Calculated properties

Q: What does r²SCAN give for MgPtYZn [No. 216]?
A: The reflectance at 450 nm is 28 %, the reflectance at 550 nm is 43 %, the reflectance at 633 nm is 69 % and the reflectance at 650 nm is 71 %.

Q: What does r²SCAN give for Au2HfZn3 [No. 191]?
A: The reflectance at 450 nm is 47 %, the reflectance at 550 nm is 50 %, the reflectance at 633 nm is 56 % and the reflectance at 650 nm is 57 %.

Q: What does r²SCAN give for Cu3Sn [No. 139]?
A: The reflectance at 450 nm is 62 %, the reflectance at 550 nm is 63 %, the reflectance at 633 nm is 71 % and the reflectance at 650 nm is 72 %.

Q: What does r²SCAN give for Ag2Ga3Sc2 [No. 63]?
A: The reflectance at 450 nm is 41 %, the reflectance at 550 nm is 54 %, the reflectance at 633 nm is 55 % and the reflectance at 650 nm is 55 %.

Task: estimate the r²SCAN result for FeNi4Y [No. 65].
Answer: reflectance at 450 nm 59 %, reflectance at 550 nm 57 %, reflectance at 633 nm 61 % and reflectance at 650 nm 62 %

Task: estimate the r²SCAN result for AsMgPd5 [No. 123].
Answer: reflectance at 450 nm 57 %, reflectance at 550 nm 60 %, reflectance at 633 nm 63 % and reflectance at 650 nm 63 %

Q: What does r²SCAN give for Ca3ScPt4 [P4/mmm]?
A: The reflectance at 450 nm is 53 %, the reflectance at 550 nm is 68 %, the reflectance at 633 nm is 74 % and the reflectance at 650 nm is 74 %.

Task: estimate the r²SCAN result for AuTa5 [No. 65].
Answer: reflectance at 450 nm 52 %, reflectance at 550 nm 57 %, reflectance at 633 nm 60 % and reflectance at 650 nm 61 %